Calculated properties

crystal	space group	system	measured	functional	result
Gd1 N1 O4	No. 113	-	-	HSE06 hybrid DFT	calculated least direct gap 5.33 eV; density 4.43 g/cm³; energy above competing phases 48 meV/atom
Bi2 In2 Sn1	No. 12	-	-	r2SCAN+rVV10	volume 29 Å³ per atom
Cs2CdTe2	Ibam	-	-	HSE06 hybrid DFT	calculated least direct gap 2.75 eV; calculated band gap with spin-orbit coupling 2.49 eV; density 4.51 g/cm³; energy above competing phases -46 meV/atom
Na2Zn2O3	P21/c	-	-	HSE06 hybrid DFT	net moment 0.0 μB per atom
wurtzite GaN	No. 186	temperature: 300	thermal conductivity 2 W/(cm K) (wurtzite)	Boltzmann equation in the hybrid HSE06	mean lattice thermal conductivity at 300 K by the Boltzmann equation in HSE06 235.82 W/(m K); lattice thermal conductivity in its worst direction at 300 K by the Boltzmann equation in HSE06 232.70 W/(m K); ratio of the best direction's lattice thermal conductivity to the worst's at 300 K by the Boltzmann equation in HSE06 1.02; mean width of the phonons, as a share of their frequency, at 300 K by the Boltzmann equation in HSE06 0.18 %; share of the lattice thermal conductivity that is tunnelling between modes at 300 K by the Boltzmann equation in HSE06 0.03 %
Ag2 As1 Rb1 S4	No. 23	-	-	HSE06 hybrid DFT	calculated band gap 2.0 eV
Ni6 Sb1 Zn1 (111) surface	No. 225	-	-	r2SCAN meta-GGA	surface energy 1.6 J/m²
Ag1 In1 S1 Te1 (110) surface	No. 24	-	-	r2SCAN meta-GGA	surface energy 0.3 J/m²
Cu2GaAlSe2S2	C2	-	-	HSE06 hybrid DFT	net moment 0.0 μB per atom
Al9 Ir3 Pr2	No. 63	-	-	r2SCAN meta-GGA	shear modulus 88 GPa; Young's modulus 216 GPa
pyrochlore Lu2Ge2O7	-	temperature: 300	-	Boltzmann equation in r2SCAN+U	mean lattice thermal conductivity in r2SCAN+U at 300 K 4.17 W/(m K); lattice thermal conductivity in its worst direction at 300 K by the Boltzmann equation in r2SCAN+U 4.17 W/(m K); ratio of the best direction's lattice thermal conductivity to the worst's at 300 K by the Boltzmann equation in r2SCAN+U 1.00; mean width of the phonons, as a share of their frequency, at 300 K by the Boltzmann equation in r2SCAN+U 2.72 %; share of the lattice thermal conductivity that is tunnelling between modes at 300 K by the Boltzmann equation in r2SCAN+U 15.31 %
Be1 P2	No. 15	-	-	BSE on r2SCAN	linear dichroism of the P K edge 0.09 Mb; depth of the P K edge's first peak under the conduction band by the Bethe-Salpeter equation 0.3 eV
Al1 In1 Te3 (11-1) surface	No. 9	-	-	r2SCAN meta-GGA	surface energy 0.4 J/m²
B4 Cr1 V1	No. 191	-	-	r2SCAN meta-GGA	mean ε2 of the transitions between bands from 800 to 2500 nm 48.9; mean absorption of a small sphere in water from 700 to 1350 nm 4.1 μm² per μm³; mean absorption of a small sphere in water from 400 to 700 nm 15.7 μm² per μm³
In2GeTe	I-42d	-	-	r2SCAN+rVV10	lattice thermal conductivity in its best direction at 300 K by the Boltzmann equation in r2SCAN 5.63 W/(m K)
Ca3 Li1 Ni1	No. 11	-	-	r2SCAN meta-GGA	calculated band gap 0.0 eV
Mo1 O6 V3	No. 146	-	-	HSE06, on the structure from r2SCAN+U+rVV10, of the electrons alone, at long wavelengths	birefringence 0.090; refractive index 2.592
Ba2BiNbO6	R-3	-	-	r2SCANh	volume 16 Å³ per atom
Pd5 Se2 (20-1) surface	No. 15	-	-	r2SCAN meta-GGA	work function 5.1 eV
Cu2 Li3 O16 W4	No. 1	-	-	Meep, on r2SCAN+U with the gap of HSE06	wire-grid extinction ratio at 365 nm 4.0 dB; wire-grid transmittance at 365 nm 85 %
SrRhBi	P21/c	(100) surface	-	r2SCAN meta-GGA	work function 2.9 eV
Ge1 Se2 Sr1	No. 14	-	-	HSE06 hybrid DFT	calculated least direct gap 2.11 eV; calculated band gap with spin-orbit coupling 2.10 eV
Au1 Cr1 O4	No. 2	-	-	r2SCAN+U	largest atomic moment 0.90 μB; magnetisation 0.00 T; lead of parallel spins over the best other order -5 meV per magnetic atom
Ba2 Sn1 Tl3	No. 156	-	-	r2SCAN meta-GGA	ratio of the second-greatest to the greatest of the three principal plasma energies 0.96; share of sunlight that a flat surface absorbs 49 %; transmittance of daylight through a film 200 nm thick 0.00 %; plasmonic quality −ε1/ε2 at 555 nm 0.00; reflectance at 555 nm 48 %; contrast of the reflectance between polarisations at 555 nm 10 points